Calculated properties

4H-carborundum (P63mc), Co_Si center, 4H polytype, charge -1, spin 2, on the hexagonal site of Si, about Cs symmetry, nucleus: C with 3 Si at 1.84 to 1.86 Å and 1 Co at 1.98 Å, 1.98 Å from the atom with the most spin, mean of 3 alike by HSE06 hybrid DFT (remark: the ground state is unsure) => smallest-magnitude principal value of the ¹³C hyperfine tensor 4.44 MHz, middle principal component of the carbon-13 HFC tensor (ordered by magnitude) 4.93 MHz, ¹³C hyperfine tensor eigenvalue with the largest absolute value 16.9 MHz, core polarisation term of the ¹³C isotropic HFCC -4.57 MHz
diamond (carbon), Mg_C center, charge 0, spin 1, about C3v symmetry, nucleus: C with 4 C at 1.54 to 1.56 Å, 2.53 Å from the atom with the most spin, mean of 3 alike by HSE06 hybrid DFT => smallest-magnitude principal value of the ¹³C hyperfine tensor 2.05 MHz, middle principal component of the carbon-13 HFC tensor (ordered by magnitude) 3.64 MHz, ¹³C hyperfine tensor eigenvalue with the largest absolute value 4.27 MHz, core polarisation term of the ¹³C isotropic HFCC -0.85 MHz